Simulation summary

Q: What does Stillinger-Weber (force field) give for triclinic Cd2Hg2Te3S (No. 1)?
A: The ΔE_mix vs. I-42d CdHgS2 and I-42d CdHgTe2 is 14.26 meV per atom.